Calculated properties

- Pt6MnY in P4/mmm, Pd substituting for Pt (next to 8 Pt and 4 Y), sublattice concentration 1/24: PET-OMat-S (machine-learned potential) substitution energy 0.12 eV
- Sn3Br2I4 in P-3m1, neutral interstitial Li atom, 36-site supercell, all Δμ = 0 relative to the elemental phases: DFT (PBEsol) (remark: doubtful: it includes the strain energy of another functional's geometry) formation energy -0.47 eV
- AuK5Cl4 (1 0 0) surface in C2/m, 12.9 Å thin film: r2SCAN+D3(BJ)+SOC (remark: doubtful: it includes the strain energy of another functional's geometry) surface energy 0.41 J/m2
- Pb3O4 in P21/c: rev-vdW-DF2 mean electron effective mass 1.19 m_e
- V7Ge in Pm-3, Si substituting for Ge, sublattice concentration 1/4: r2SCAN meta-GGA density of states within about 0.4 eV of the Fermi level 0.982 states/eV per atom
- Ni2PtCo3 in C2/m: DFT (PBEsol) volume 11.3 Å³/atom
- UAu2Al2 in Cmme: DFT (PBEsol) (remark: not the ground state) lattice constant c 10.46 Å
- CsCNSe (0 1 0) surface in Pnma, 15.9 Å thin film: EV93 electron affinity 1.27 eV